{"formula": "indium zinc oxide (amorphous, 1 In per 3 Zn)", "case": "Zn atom (bonded to 5 O; 3.10 Å from the defect) at an O vacancy holding one H (charge -1; as H on metal; the missing O was bonded to 1 In and 3 Zn; nearest metals Zn at 1.9 Å, Zn at 2.0 Å, Zn at 2.1 Å, In at 2.2 Å and Zn at 3.1 Å)", "xc": "LAK on r2SCAN geometries", "remark": "such values missed their lab check; a learned potential made the glass; it may ionize in a larger cell; metals trap two of the electrons, and in HSE06 such forms are almost never as stable as charge +1", "quadrupole coupling C_Q of ⁶⁷Zn [MHz]": -29.2}
{"formula": "a-In–Ga–Zn–O with cation ratio In:Ga:Zn = 1:3:6", "case": "Zn atom (bonded to 4 O; 3.53 Å from the defect) at an O vacancy (charge 0; the missing O was bonded to 1 Ga and 3 Zn; nearest metals Ga at 1.6 Å, Zn at 1.7 Å, Zn at 1.8 Å, Zn at 2.7 Å and Zn at 3.0 Å)", "xc": "HSE06 on r2SCAN geometries", "remark": "such values missed their lab check; a learned potential made the glass", "quadrupole coupling C_Q of ⁶⁷Zn [MHz]": 15.7}
{"formula": "a-In–Ga–Zn–O with cation ratio In:Ga:Zn = 2:1:3", "case": "Zn atom (bonded to 4 O; 3.64 Å from the defect) at an O vacancy (charge 0; the missing O was bonded to 2 In and 2 Zn; nearest metals In at 1.3 Å, Zn at 2.1 Å, In at 2.4 Å, Zn at 3.1 Å and Zn at 3.1 Å)", "xc": "HSE06 on r2SCAN geometries", "remark": "such values missed their lab check; a learned potential made the glass; the sign means little, as η is near 1", "quadrupole coupling C_Q of ⁶⁷Zn [MHz]": -15.2}
{"formula": "gallium zinc oxide (amorphous, 1 Ga per 2 Zn)", "case": "Zn atom (bonded to 4 O; 2.95 Å from the defect) at interstitial H (charge -1; as a hydroxyl; nearest metals Zn at 2.4 Å, Zn at 2.4 Å, Zn at 2.4 Å, Zn at 2.7 Å and Ga at 2.9 Å)", "xc": "HSE06 on r2SCAN geometries", "remark": "such values missed their lab check; a learned potential made the glass; it may ionize in a larger cell; metals trap two of the electrons, and in HSE06 such forms are almost never as stable as charge +1; includes a lasting rearrangement of the glass; the sign means little, as η is near 1", "quadrupole coupling C_Q of ⁶⁷Zn [MHz]": -11.7}